DFT results

| formula | space group | case | theory | remark | result | experiment |
|---|---|---|---|---|---|---|
| Cd3BeS2Se2 | P3m1 | - | GGA-PBE | without LO-TO splitting | highest-frequency Γ mode without LO–TO splitting 504 cm^-1 | - |
| 2H-AgGaO2 | P63/mmc | -3.6% biaxial strain in the (0001) plane, other dimensions held | GGA-PBE | - | lowest zone-center optical phonon frequency (negative if imaginary) 29.53 cm^-1 | - |
| FeMnSr₂O₆ | P4/mmm, #123 | - | GGA-PBEsol | - | bulk modulus B_0 168 GPa | - |
| CoTe (cobalt monotelluride) | P6₃/mmc, #194 | - | SevenNet-l3i5 (machine-learned potential) | - | formation energy -0.10 eV atom⁻¹ | formation enthalpy -39 kJ/mol (298 K) |
| Al₂Ga₂PAs₃ | P4̄m2, #115 | +0.5% biaxial strain in the (001) plane | GGA-PBEsol | doubtful | one-third of the trace of the high-frequency dielectric tensor 10.96; long-wavelength index of refraction (isotropic average) 3.311 | - |
| Pb₂CoLi₆ | P6̄2m, #189 | - | LDA | - | magnetic moment per atom 0.11 μ_B/atom | - |
| SbNbTe₄ | P6̄m2, #187 | - | LDA | - | formation energy -0.16 eV atom⁻¹ | - |
| Ir₄GeSi₃ | Pm, #6 | - | PET-OMat-S (machine-learned potential) | without LO-TO splitting | highest-frequency Γ mode without LO–TO splitting 411 cm^-1 | - |
| Ta2NbC3 | P-62c | - | GGA-PBEsol | - | formation energy -0.12 eV atom⁻¹ | - |
| Au₃Co₃Fe₂ | P4̄m2, #115 | on the lattice of Fe2Co3Cu3 | RPBE | - | maximum site-projected spin moment 2.688 μB | - |
| Bi₂O₂Se (bismuth oxyselenide) | I4/mmm, #139 | +4.5% uniaxial strain along [001] | GGA-PBEsol | - | average Poisson strain -0.792 % | - |
| Mn₃Ge | Pm3̄m, #221 | - | AM05 | - | magnetic moment per atom 1.25 μ_B/atom | Mn3Ge (D0_22, I4/mmm): saturation moment per atom 0.23 μB (298 K, composition Mn3.4Ge) |
| InScLa₂O₆ | Fm3̄m, #225 | - | GGA-PBEsol | - | average volume per atom 13.5 Å3/atom | - |
| TiSTe | - | two-dimensional (2D) nanosheet, +2% uniaxial strain along a shortest lattice vector | PET-OMat-S (machine-learned potential) | - | strain energy 1.957 meV/atom; 2D uniaxial stress σ (positive in tension) 0.868 N/m | - |
| ScInGa2S6 | R3 | - | SevenNet-0 (machine-learned potential) | - | lowest zone-center optical phonon frequency (negative if imaginary) 57.01 cm^-1 | - |
| Zr2Nb4C3 | P-3m1 | - | PET-OMat-S (machine-learned potential) | - | Hill shear modulus 63.30 GPa; E_Hill 169.9 GPa; elastic stiffness c11 334.5 GPa; elastic stiffness c12 101.2 GPa; elastic stiffness c13 102.9 GPa; elastic stiffness c33 329.7 GPa | - |